Within DFT-PBEsol, the clean TiC(100) surface with an adsorbed Mo_6 cluster (no chemical reaction with the support) (remark: the same calculation in r2SCAN+rVV10 missed its lab check) is found to have an energy of the heaped or upright form less the flat-lying form of 1.51 eV. Within RPBE//r2SCAN+rVV10, the reaction OH* + EtSH → SEt* + H2O (surface group's replacement) on hydroxylated cubic bixbyite Y2O3(111) with 3.1 bridging OH groups per nm² (lateral cell area of 1.94 nm²) (remark: not checked against measurements; the product isn't quite the equation's; the saddle may be that of another motion) is found to have a ΔE‡ (from the adsorbed state) of 0.22 eV, a TS energy vs. separated reactants of 0.15 eV, a backward barrier from the adsorbed products of 0.10 eV and an overall energy barrier including desorption (largest rise from any state to a later one) of 0.22 eV. Within LAK, AlB2-type CaGa2 (r2SCAN lattice parameters and atomic positions) (remark: the lattice has imaginary phonons at 295 K in one or more functionals) is found to have an areal ballistic conductance for transport normal to the (0001) plane of 0.475 ×10¹⁵ S/m², an areal ballistic conductance for transport normal to the (10-10) plane of 0.459 ×10¹⁵ S/m², an areal ballistic conductance for transport normal to the (11-20) plane of 0.462 ×10¹⁵ S/m² and an areal ballistic conductance for transport normal to the (10-11) plane of 0.470 ×10¹⁵ S/m². The Ti_Ga-V_Ga associate in GaP (at the energy minimum of the migration path) was studied in DFT-HSE06 (remark: not checked against measurements), where its V_rel (q = -2, EF = VBM) equals -7.2 Å3 and its defect relaxation volume in charge state -2 at EF = E_CBM equals -0.8 Å3. Within ωB97M-V/SMD//B3LYP-D4 with no outer waters, [TiF3(OH)2]- (solvent: water) (TBPY-5 geometry, singlet spin state) is found to have a HOMO energy of -11.092 eV, a LUMO eigenvalue (state may have diffuse character) of 0.707 eV, an implicit solvation energy of -252.1 kJ/mol and a dipole moment μ about the centre of mass of 4.01 D. Ga on B's site in BN [F-43m] (neutral) was studied in HSE06 (partly with r2SCAN force constants) + T-matrix and Boltzmann transport (remark: the same calculation in r2SCAN missed its lab check), where its lattice contribution to the thermal conductivity at 300 K with 1 × 10¹⁷ defects per cm³ equals 900 W/mK, its lattice component of the thermal conductivity at 300 K with 1 × 10¹⁸ defects per cm³ equals 864 W/mK, its lattice thermal conductivity at 300 K for a defect concentration of 1 × 10¹⁹ cm⁻³ equals 708 W/mK, its lattice heat conductivity for 1 × 10²⁰ defects per cubic centimetre at 300 K equals 374 W/mK and its 300 K lattice thermal conductivity at a defect density of 1E21 cm-3 equals 117 W/mK. GaN constrained to the flat-layered hexagonal structure with Sc (33.3% of total cations) progressively filling consecutive cation layers stacked along [0001] (relaxed lattice, Ga32Sc16N48 simulation cell) was studied in r2SCAN+rVV10, where its cell volume normalized per cation site equals 23.39 Å3 and its c/a equals 1.276. Within ωB97M-V//ωB97X-D3(BJ), OH elimination from gaseous Pb(OH)4⁺ yielding Pb(OH)3⁺ (remark: not checked against measurements) is found to have a dissociation energy D_0 of 0.89 eV. Within r2SCAN+rVV10, the reaction Si2H6(g) → SiH3* + SiH3* (dissociative adsorption) at the two atoms of one dimer (bare Si and bare Si) on H-terminated Si(001)-(2×1) apart from the reaction site, with one Sn atom in the nearest equivalent top-layer site not bonded to the reaction site (lateral cell area of 2.36 nm²) (remark: this method missed its lab check on barriers) is found to have a ΔE‡ (from the adsorbed state) of 0.53 eV, a TS energy vs. separated reactants of 0.07 eV, an activation energy for the back reaction of 2.75 eV and an overall energy barrier (largest rise from any state to a later one) of 0.53 eV. the gas-phase EI fragmentation pathway NHF + e⁻ → NF + H⁺ + 2e⁻ was studied in CCSD(T)//ωB97X-D3(BJ) (remark: not checked against measurements), where its minimum energy thermochemically required for the reaction at 0 K equals 16.75 eV. A Cl atom (bonded to Zr of the surface) of reacted Si2Cl6 (split into Cl4Si2 (on O and Zr) and 2 × Cl (on Zr)) on clean m-ZrO2(-111) (surface coverage 0.75 nm⁻²) was studied in HSE06 ΔSCF on r2SCAN+rVV10 geometries (remark: not checked against measurements; other products may be lower), where its Cl 2p3/2 core-electron binding energy shift (ΔCEBE) relative to Cl bound to Si in an isolated Si2Cl6 molecule equals -3.44 eV. gaseous SnH2(PMe3)⁻ (doublet, in loosely held pieces, anion of: dihydrido(trimethylphosphine)tin) was studied in ωB97X-D3(BJ), where its minimum Sn-H distance equals 1.798 Å and its distance between Sn and P equals 5.120 Å. single Y atom on free-standing pristine h-BN monolayer was studied in rev-vdW-DF2 on r2SCAN+rVV10 geometries (remark: the same calculation in r2SCAN+rVV10 missed its lab check), where its binding strength at the deepest site, measured from the isolated atom (positive if bound) equals 0.57 eV and its energy of the transition state for crossing the sheet, with the free atom as zero equals 5.29 eV. An In atom (neighbours O at 2.06, 2.08, 2.10, 2.19 and 2.23 Å; nearest metal Zn at 3.20 Å; 4.65 Å from the defect) at an O vacancy (charge +1; the missing O was bonded to 1 In and 3 Zn; nearest metals Zn at 1.9 Å, Zn at 2.4 Å, In at 2.4 Å, Zn at 2.5 Å and In at 3.3 Å) in amorphous indium-zinc oxide (2:1 In:Zn) was studied in HSE06 on r2SCAN geometries (remark: not checked against measurements; a learned potential made the glass; this method's Ga and In couplings were 30 to 70% too small in two measured radicals; the isotropic part lacks core polarization; this form is never the stable one in HSE06), where its Fermi contact term for ¹¹⁵In equals -28.7 MHz, its principal ¹¹⁵In hyperfine coupling constant of least magnitude equals -28.3 MHz, its second-strongest principal hyperfine coupling to the indium-115 nucleus equals -28.6 MHz and its ¹¹⁵In A-tensor principal value (largest by absolute value) equals -29.2 MHz. Within B2GP-PLYP-D3(BJ)//ωB97X-D3(BJ), electron-attachment-induced CO loss from gas-phase Pt(CO)2 giving Pt(CO)⁻ (remark: not checked against measurements) is found to have a minimum energy thermochemically required for the reaction at 0 K of 0.95 eV. Mo [Im-3m] (in tension along [210], other stresses relaxed) was studied in DFT-r2SCAN (remark: this method missed its lab check), where its ideal strength in tension (first peak of the true stress vs. strain curve) equals 27.1 GPa and its ratio of theoretical strength to Young's modulus (σth/E) equals 0.083. The etch step (*Si)2(*SiF)Si• + F2(g) → (*Si)2(*SiF)SiF + F(g) (the dangling bond taking F from F2) on (2×1)-reconstructed Si(100) carrying one F on every dimer atom (A = 1.18 nm² per surface cell) was studied in HSE06-D3(BJ)//r2SCAN+rVV10 with a ωB97M-V cluster correction (remark: not checked against measurements; other bonds change too; the path was followed in a higher electronic state), where its reaction energy to the adsorbed products, referenced to the separated reactants, excluding desorption equals -7.83 eV and its desorption energy of the volatile product equals 3.59 eV. the gas-phase ion-pair formation e⁻ + PdCl → Pd⁺ + Cl⁻ + e⁻ was studied in CCSD(T)//ωB97X-D3(BJ) (remark: not checked against measurements), where its minimum energy thermochemically required for the reaction at 0 K equals 7.56 eV. Within binary-encounter-Bethe (BEB) theory on Hartree-Fock orbitals with an ωB97M-V threshold, gaseous GeH2I2 (name: diiodogermane) (remark: not checked against measurements) is found to have a total electron ionization (EI) cross-section maximum of 14.5 Å² and an energy of the electron-impact ionisation cross-section maximum of 54 eV. Within LAK on r2SCAN geometries, a Ga atom (bonded to 4 O; 3.76 Å from the defect) at interstitial H (charge +1; as a hydroxyl; nearest metals Ga at 2.5 Å, Ga at 2.6 Å, Ga at 2.6 Å, Ga at 3.2 Å and Ga at 3.3 Å) in amorphous Ga2O3 (remark: such values missed their lab check; a learned potential made the glass) is found to have a ⁷¹Ga quadrupolar coupling constant C_Q of -7.7 MHz. Within r2SCAN+rVV10, HfO2 (polar orthorhombic Pca2₁) doped with Lu on 18.8% of the cation sublattice and charge-balanced by vacancies on 4.69% of O sites (fully relaxed, single Hf26Lu6O61 SQS) (remark: the polar phase is strongly distorted; a more distorted form of the stress-free polar phase is lower) is found to have a cell volume normalized per cation site of 33.65 Å3 and a mean polar shift of the anions from ideal fluorite positions of 0.172 Å. wurtzite-type ZnO with lithium substituted on 4.17% and scandium on 4.17% of the cation sites (zero stress, single Zn44Li2Sc2O48 SQS, monodomain state) was studied in DFT-PBEsol (remark: not checked against measurements), where its e33 equals 1.30 C/m2, its e31 equals -0.63 C/m2, its e15 equals -0.47 C/m2 and its effective piezoelectric stress coefficient e31,f of a clamped film equals -1.31 C/m2. tetragonal (P42/nmc) ZrO2 with Ti on 18.8% of the cation sites (stress-free, one quasi-random Zr26Ti6O64 cell) was studied in r2SCAN+rVV10 (remark: not checked against measurements; the tetragonal cell is distorted, and is tetragonal only on average), where its arithmetic mean of the Voigt and Reuss bulk moduli equals 159 GPa and its VRH shear modulus equals 45 GPa. Within rev-vdW-DF2//r2SCAN+rVV10, the reaction Zr* + 4 F* + SiCl4(g) → ZrF3Cl(g) + SiFCl3(g) at the added Zr atom (originally bonded to 6 F) on β-ZrF4(100) with one added ZrF4 unit (1.54 nm² cell) (remark: r2SCAN+rVV10 missed its lab check on which materials etch) is found to have a ΔE_rxn per atom removed (overall reaction) of 1.09 eV.